Computed values

Formula & Symmetry & System & Functional & Result \\
\hline
Co3NiCu3Zn & P-6m2 & at 8 GPa & PW91 & density of states within about 0.2 eV of the Fermi level 0.808 states/eV per atom; spin polarisation near the Fermi level -52.39 %; largest spin moment on one atom 1.482 μB \\
Ni$_2$LiNaO$_4$ & C2/m & (001) biaxial strain, ε = +2% & PBE & volume 9.7 Å³/atom \\
InP$_3$O$_9$ (indium metaphosphate) & Cc & (001) biaxial strain, ε = -0.5% & PET-OMAD-S+D3(BJ) (machine-learned potential) & energy relative to the unstrained cell 0.242 meV/atom; mean in-plane stress, positive in tension -0.591 GPa \\
RuVHf$_2$ & P4/mmm & - & MACE-MPA-0 (machine-learned potential) & shear modulus (Hill average) 64.42 GPa; Young's modulus (Hill average) 168.2 GPa; elastic constant C11 254.3 GPa; elastic constant C12 83.36 GPa; elastic constant C13 91.98 GPa; elastic constant C33 257.2 GPa \\